formula  case  theory  remark  initial-state Ga 1s binding-energy shift (relative to its element's mean in the defect-free film) [eV]  initial-state Ga 1s binding-energy shift (relative to the same atom without the defect) [eV]
amorphous In-Ga mixed oxide with a molar In-to-Ga ratio of 3:1  Ga atom (bonded to 4 O; 3.82 Å from the defect) at an O vacancy holding one H (charge -1; as H on metal; the missing O was bonded to 4 In; nearest metals Ga at 1.6 Å, In at 2.2 Å, In at 2.3 Å, In at 2.6 Å and In at 3.7 Å)  DFT (r2SCAN)  not checked against measurements; a learned potential made the glass; it may ionize in a larger cell; metals trap two of the electrons, and in HSE06 such forms are almost never as stable as charge +1; without the cell's charged background, about 0.2 eV higher per unit of positive charge; with the core hole its sign may differ  -0.14  0.10